Simulation summary

Compound & System & Functional & Remark & Result \\
\hline
bare Ti(0001) & etch step HCl(g) → Cl (on 3 Ti) + H (on 3 Ti) (HCl breaking its H-Cl bond), 1.19 nm² cell & r2SCAN+rVV10 & r2SCAN+rVV10's magnetism here may be an artefact & difference in zero-point vibrational energy between the product and the separated reactants 0.04 eV \\
aqueous cleavage of the Y-O bond of Y(OH)2(H2O)-OSi(OH)3 (a cluster model of a silicate of Y) by water & hydrolysis in pure water, 3 additional explicit water molecules & ωB97M-V/C-PCM//B3LYP-D4 & this method missed its lab check; includes the metal's uptake of water; the metal may hold too few waters; forms with a further bridge, which can be much lower, were left out & free energy of the pre-reaction complex with respect to the isolated reactants at 25 °C -84.5 kJ/mol; Gibbs free energy of activation for Y–O bond cleavage at 25 °C relative to the separated reactants -13.7 kJ/mol; relative free energy of the product complex (PC) at 25 °C, with the sum of the isolated reactants set to zero -50.8 kJ/mol \\
phosphosilicate glass with one P to eight Si (modelled as Si32P4O74) & reaction P=O + H2O → P(OH)-OH of one molecule with one P=O bond, at one 1.46 Å bond picked as typical, with the attacked P bonded to 4 O, and the double bond's O to 1 P, with the molecule beside it, before it reacts & r2SCAN+rVV10 & the glass is a bond-switching model & Bader charge on the attacked P atom 3.77 e; q_Bader(double-bond O) -1.48 e; Bader charge on the O atom of the molecule -1.27 e; Bader charge on the transferred H atom 0.62 e \\
amorphous ternary oxide containing indium and gallium in a mole ratio of 3 to 1 & O atom (bonded to 1 In and 2 Ga at 1.87 to 2.10 Å), undefected host, quenched structure no. 2 & r2SCAN meta-GGA & such values missed their lab check; a learned potential made the glass & C_Q(¹⁷O) 5.89 MHz; EFG tensor asymmetry 0.26 \\